| formula | system | theory | remark | thermodynamically stable charge state with EF at the valence band maximum of amorphous InGaZnO4 [e] | charge state of lowest formation energy at the conduction band minimum of amorphous InGaZnO4 [e] |
|---|---|---|---|---|---|
| N substituting for O near the a-Al2O3/a-InGaZnO4 interface | 2.5 Å into the amorphous InGaZnO4 from interface 1 | HISS | one site in one model; shallow levels aren't counted; a nearby site is lower; a lower state of another sort isn't counted; includes a wider rearrangement of the stack; its depth differs with its charge | 3 | -1 |
| O vacancy near the amorphous SiO2/amorphous InGaZnO4 interface | 0.1 Å into the amorphous SiO2 from interface 2, at a site bonded to 2 In + 1 Si | HISS | one site in one model; shallow levels aren't counted; a nearby site is lower; a lower state of another sort isn't counted | 2 | 0.00 |